WAl3 (I4/mmm), (112) surface / r2SCAN / surface energy 1.0 J/m2
(101) monoclinic ThZrO4 surface (P21) / r2SCAN / surface energy 1.3 J/m2